First-principles data

LaIr3 in R-3m | r2SCAN | net spin moment 0.00 Bohr magnetons per atom
EuHfN2 in R-3m | r2SCAN | net spin moment 0.00 Bohr magnetons per atom
CdCl4O2Tl2 in No. 8 | r²SCAN+rVV10 | net spin moment 0.00 Bohr magnetons per atom
PtSr in No. 194 | r2SCAN | net spin moment 0.00 Bohr magnetons per atom
BeCo2O4 in No. 62 | r2SCAN | net spin moment 0.00 Bohr magnetons per atom
LiBaSb in P63/mmc | r²SCAN+rVV10 | net spin moment 0.00 Bohr magnetons per atom
BrF15Li4O8Re4 in No. 6 | r²SCAN+rVV10 | net spin moment 0.00 Bohr magnetons per atom
barium carbodiimide (BaCN2) in No. 58 | r²SCAN+rVV10 | net spin moment 0.00 Bohr magnetons per atom
vacancy-ordered double perovskite cesium hexabromozirconate in No. 225 | rev-vdW-DF2 | net spin moment 0.00 Bohr magnetons per atom
niobium oxide trifluoride (NbOF3) in No. 44 | r²SCAN+rVV10 | net spin moment 0.00 Bohr magnetons per atom
Nb2CBi2 in P-3m1 | r2SCAN | net spin moment 0.00 Bohr magnetons per atom
O5OsSr in No. 57 | r²SCAN+rVV10 | net spin moment 0.00 Bohr magnetons per atom